First-principles data

r2SCAN run on TlHfS2Cl in P2_1/m, No. 11, +1.5% [010] uniaxial strain finished: lattice constant a = 8.387 angstrom, cell length b = 3.754 angstrom, c = 8.839 angstrom, mass density = 5.970 g cm⁻³, mean NN distance = 2.632 angstrom, minimum first-shell distance around S = 2.511 angstrom
r2SCAN run on ZrCdGa2 in P4/mmm, No. 123 finished: mass density = 7.813 g cm⁻³, mean NN distance = 2.930 angstrom, lattice constant a = 4.253 angstrom, c = 4.031 angstrom, Zr-site bond length averaged over the 12 nearest neighbours = 2.956 angstrom
LDA run on SnGe in P63mc, +0.5% uniaxial strain along [0001] finished: electronic density of states near the Fermi level (within about 0.2 eV) = 0.050 states/eV per atom
rMS-RPBEl run on BaMoPO6 in P312 (remark: not the ground state; doubtful) finished: harmonic average of the effective mass of holes over crystal directions = 2.608 m_e
r2SCAN run on MgGaPO in Pca2_1, No. 29 finished: atomic volume = 16 Å³/atom
LDA run on 1T-HfS2 in P-3m1, -0.75% uniaxial strain along [11-20] finished: computed minimum direct band gap = 1.705 eV
PBEsol+D3(BJ) run on MgCd5Te6 in C222, No. 21 finished: atomic volume = 33 Å³/atom
HSE03 run on TiAg in Pmma, +2.4% biaxial strain in the (010) plane, other dimensions held (remark: doubtful) finished: strain energy per atom = 14.62 meV per atom
PET-MAD-S 1.6 (machine-learned potential) run on Zr3ZnC in Pm-3m, No. 221 finished: lowest optical-branch frequency at the BZ center (negative for an imaginary mode) = 134.0 cm^-1
LDA run on CaSr3S4 in P4/mmm (remark: without LO-TO splitting) finished: ω_max(Γ) = 286 cm^-1
PBEsol run on Cr4IrRh3 in I4/mmm, No. 139 finished: polycrystalline transverse sound velocity = 3.850 km s⁻¹, Debye characteristic temperature from elastic data = 548.8 K
r2SCAN run on Pt5In in P-62m, No. 189, -0.8% equibiaxial strain in (0001) (remark: without LO-TO splitting) finished: ω_max(Γ) = 175 cm^-1
rVV10 run on AlRh2Ni in P4/mmm, No. 123 finished: atomic volume = 13 Å³/atom
r²SCAN+D3(BJ) run on SiS in Cmc2_1, No. 36, +1% equibiaxial strain in (010) finished: atomic volume = 22 Å³/atom
r2SCAN run on Al8As3N5 in I-4m2, No. 119 finished: atomic volume = 14 Å³/atom
PBEsol+D3 run on Ba2SrIn4O9 in R32 (remark: doubtful: the cell and its end members may not have kept one structure) finished: mixing energy relative to Ba3In4O9 and Sr3In4O9 in the R32 structure = 15.45 meV per atom